Simulation summary

Within LAK ΔSCF on r2SCAN geometries, the metal atom (of those within 4 Å) whose 1s level changes most at interstitial H (charge +1) in amorphous In-Ga-Zn oxide (In:Ga:Zn = 3:1:2) (remark: not checked against measurements; a learned potential made the glass; without the cell's charged background, about 0.2 eV higher per unit of positive charge; some sites include a lasting rearrangement of the glass) is found to have a Zn 2p ⟨ΔEb⟩ over 11 Zn sites (zero at the mean Zn binding energy of the film without defects) of 0.14 eV, a lowest shift in Zn 2p core-electron binding energy (ΔCEBE) among 11 zinc sites, measured from the zinc mean in the defect-free film of -0.53 eV, a ΔBE(Zn 2p) relative to the Zn mean in the defect-free film (max of 11 Zn sites) of 0.53 eV, a Zn 2p ⟨ΔEb⟩ over the 7 sites with bonds to 4 O (zero at the mean Zn binding energy of the film without defects) of 0.16 eV and a Zn 2p ⟨ΔEb⟩ over the 4 sites with bonds to 5 O (zero at the mean Zn binding energy of the film without defects) of 0.10 eV.
A Zn atom (neighbours O at 1.91, 1.93, 2.00 and 2.02 Å; nearest metal Zn at 2.78 Å) in amorphous gallium-zinc oxide (1:5 Ga:Zn) (pristine, quenched model 5) was studied in r2SCAN ΔSCF (remark: not checked against measurements; a learned potential made the glass), where its Zn 2p core-level binding energy shift relative to the Zn average in the defect-free film equals -0.20 eV.
A Zn atom (neighbours O at 1.85, 1.86 and 1.99 Å; nearest metal Zn at 2.86 Å; 1.99 Å from the defect) at an O vacancy (charge +2; the missing O was bonded to 3 In and 1 Zn; nearest metals Zn at 2.0 Å, In at 2.2 Å, In at 2.6 Å, Zn at 2.8 Å and In at 3.2 Å) in amorphous In-Ga-Zn oxide (In:Ga:Zn = 2:1:2) was studied in LAK ΔSCF on r2SCAN geometries (remark: not checked against measurements; a learned potential made the glass; without the cell's charged background, about 0.2 eV higher per unit of positive charge), where its Zn 2p core-level binding energy shift relative to the Zn average in the defect-free film equals 0.68 eV.
A Zn atom (neighbours O at 1.87, 1.89 and 1.94 Å; nearest metal Ga at 2.65 Å; 2.23 Å from the defect) at an O vacancy (charge +2; the missing O was bonded to 1 In and 2 Zn; nearest metals Zn at 1.9 Å, Zn at 2.2 Å, Zn at 2.6 Å, In at 3.0 Å and In at 3.4 Å) in amorphous In-Ga-Zn oxide (In:Ga:Zn = 1:1:4) was studied in r2SCAN ΔSCF (remark: not checked against measurements; a learned potential made the glass; without the cell's charged background, about 0.2 eV higher per unit of positive charge), where its Zn 2p core-level binding energy shift relative to the Zn average in the defect-free film equals 0.83 eV.
Within r2SCAN ΔSCF, a Zn atom (with a share of the trapped electrons; neighbours O at 1.91 and 1.99 Å; nearest metal Ga at 2.35 Å; 4.66 Å from the defect) at interstitial H (charge -1; as a hydroxyl; nearest metals Ga at 2.5 Å, Zn at 2.6 Å, Zn at 2.7 Å, Ga at 2.7 Å and Ga at 3.6 Å) in amorphous Ga-Zn oxide (Ga:Zn = 1:1) (remark: not checked against measurements; a learned potential made the glass; metals trap two of the electrons; includes a lasting rearrangement of the glass; without the cell's charged background, about 0.2 eV higher per unit of positive charge) is found to have a Zn 2p core-level binding energy shift relative to the Zn average in the defect-free film of 0.13 eV.
A Zn atom (neighbours O at 1.92, 1.98, 2.01 and 2.02 Å; nearest metal Zn at 2.85 Å) in amorphous 3:1:1 indium-gallium-zinc oxide (pristine, quenched model 5) was studied in LAK ΔSCF on r2SCAN geometries (remark: not checked against measurements; a learned potential made the glass), where its Zn 2p core-level binding energy shift relative to the Zn average in the defect-free film equals 0.10 eV.
A Zn atom (neighbours O at 1.90, 2.01 and 2.05 Å; H at 1.62 Å; nearest metal Zn at 2.97 Å; 1.62 Å from the defect) at an O vacancy holding one H (charge -1; as H on metal; the missing O was bonded to 2 In and 1 Zn; nearest metals Zn at 1.9 Å, In at 2.1 Å, In at 2.2 Å, Zn at 2.6 Å and Zn at 2.9 Å) in amorphous In-Zn oxide (In:Zn = 1:3) was studied in r2SCAN ΔSCF (remark: not checked against measurements; a learned potential made the glass; it may ionize in a larger cell; metals trap two of the electrons, and in HSE06 such forms are almost never as stable as charge +1; without the cell's charged background, about 0.2 eV higher per unit of positive charge), where its Zn 2p core-level binding energy shift relative to the Zn average in the defect-free film equals -0.06 eV.
Within r2SCAN ΔSCF, a selenium–zinc divacancy (Vac_Se–Vac_Zn) in zinc blende ZnSe (charge -2, atom: Zn with 4 Se at 2.38 to 2.49 Å, 3.9 Å from the defect) (remark: such values missed their lab check, which had only other elements) is found to have a Zn 2p core-electron binding energy shift (ΔCEBE) relative to the pristine lattice of -0.81 eV, an initial-state contribution to the Zn 2p core-level shift relative to the perfect crystal of -0.80 eV and a final-state contribution to the Zn 2p core-level shift relative to the perfect crystal of -0.01 eV.
Within PBEsol ΔSCF on HSE06 geometries, a Zn atom (bonded to 3 O at 1.92 to 2.06 Å, 1 Zn at 2.44 Å and 1 In at 2.95 Å; 1.5 Å from the defect's centre; 5.4 Å into the amorphous In3GaZn2O8 from the interface) at an O vacancy (charge 0; 5.2 Å into the amorphous In3GaZn2O8 from the interface) in a stack of amorphous Al₂O₃ on an amorphous In₃GaZn₂O₈ substrate (remark: atoms' shifts narrowly missed their lab check; one small model of the interface) is found to have a Zn 2p core-level shift relative to the same atom in the defect-free structure of 0.12 eV, a Zn 2p initial-state shift referenced to the same atom without the defect of 0.83 eV and a screening part of the defect-induced Zn 2p core-level shift (same atom, with vs. without the defect) of -0.71 eV.
A Zn atom (neighbours O at 1.89, 1.98, 2.04 and 2.07 Å; nearest metal Ga at 2.70 Å; 3.66 Å from the defect) at an O vacancy (charge +2; the missing O was bonded to 2 In and 1 Ga; nearest metals In at 2.3 Å, In at 2.3 Å, Ga at 3.2 Å, Ga at 3.3 Å and Ga at 3.3 Å) in amorphous In-Ga-Zn oxide (In:Ga:Zn = 1:1:2) was studied in LAK ΔSCF on r2SCAN geometries (remark: not checked against measurements; a learned potential made the glass; includes a lasting rearrangement of the glass; without the cell's charged background, about 0.2 eV higher per unit of positive charge), where its Zn 2p core-level binding energy shift relative to the Zn average in the defect-free film equals -0.14 eV.
Within LAK ΔSCF on r2SCAN geometries, a Zn atom (with a share of the trapped electrons; neighbours O at 1.96, 1.98 and 1.99 Å; nearest metal Zn at 2.34 Å; 4.86 Å from the defect) at interstitial H (charge -1; as a hydroxyl; nearest metals Zn at 2.3 Å, Zn at 2.3 Å, Zn at 2.6 Å, In at 2.6 Å and In at 2.6 Å) in amorphous indium-zinc oxide (1:5 In:Zn) (remark: not checked against measurements; a learned potential made the glass; metals trap two of the electrons, and in HSE06 such forms are almost never as stable as charge +1; without the cell's charged background, about 0.2 eV higher per unit of positive charge) is found to have a Zn 2p core-level binding energy shift relative to the Zn average in the defect-free film of -0.13 eV.
A Zn atom (bonded to 3 O at 1.89 to 1.96 Å; 2.5 Å from the defect's centre; 3.1 Å into the amorphous InGaZn4O7 from the interface) at an O vacancy (charge +2; 2.2 Å into the amorphous InGaZn4O7 from the interface) in a stack of amorphous Al₂O₃ on an amorphous InGaZn₄O₇ substrate was studied in r2SCAN ΔSCF on HSE06 geometries (remark: atoms' shifts narrowly missed their lab check; one small model of the interface), where its Zn 2p core-level shift relative to the same atom in the defect-free structure equals 1.36 eV.
Within HSE06 ΔSCF on r2SCAN geometries, a Zn atom (neighbours O at 2.00, 2.02, 2.04 and 2.17 Å; H at 1.67 Å; nearest metal Ga at 2.89 Å; 1.67 Å from the defect) at interstitial H (charge -1; as H on metal; nearest metals Zn at 1.7 Å, In at 1.8 Å, Ga at 2.8 Å, Ga at 2.9 Å and Ga at 3.4 Å) in amorphous 1:4:1 indium-gallium-zinc oxide (remark: not checked against measurements; a learned potential made the glass; usually not the lowest form at this charge; without the cell's charged background, about 0.2 eV higher per unit of positive charge) is found to have a Zn 2p core-level binding energy shift relative to the Zn average in the defect-free film of -0.35 eV.
Within PBEsol ΔSCF on r2SCAN geometries, Ge on Al's site next to Zn on Al's site in alpha-Al2O3 (R-3c) (charge 0, atom: Zn with 6 O at 1.91 to 2.26 Å, part of the defect) (remark: such values missed their lab check, which had only other elements) is found to have a Zn 2p core-level binding energy shift relative to substitutional Zn on the Al site in charge state -1 of 0.60 eV.
A Zn atom (neighbours O at 1.94, 1.95 and 1.96 Å; H at 1.78 Å; nearest metal Zn at 3.12 Å; 1.78 Å from the defect) at an O vacancy with two H 4.1 and 4.2 Å away (charge 0; as two H on metals; the missing O was bonded to 4 In; the metals nearest to the vacant site are In at 2.3 Å, In at 2.6 Å, In at 2.6 Å, In at 2.8 Å and Zn at 3.0 Å) in amorphous indium-zinc oxide (1:2 In:Zn) was studied in LAK ΔSCF on r2SCAN geometries (remark: not checked against measurements; a learned potential made the glass), where its Zn 2p core-level binding energy shift relative to the Zn average in the defect-free film equals 0.05 eV.
A Zn atom (neighbours O at 1.90, 2.05 and 2.08 Å; H at 1.66 Å; nearest metal Zn at 2.81 Å; 1.66 Å from the defect) at an O vacancy holding one H (charge -1; as H on metal; the missing O was bonded to 1 In, 1 Ga and 1 Zn; nearest metals In at 1.9 Å, Ga at 2.0 Å, Zn at 2.4 Å, In at 2.5 Å and Ga at 3.0 Å) in amorphous 3:2:1 indium-gallium-zinc oxide was studied in r2SCAN ΔSCF (remark: not checked against measurements; a learned potential made the glass; it may ionize in a larger cell; metals trap two of the electrons, and in HSE06 such forms are almost never as stable as charge +1; includes a lasting rearrangement of the glass; without the cell's charged background, about 0.2 eV higher per unit of positive charge), where its Zn 2p core-level binding energy shift relative to the Zn average in the defect-free film equals 0.44 eV.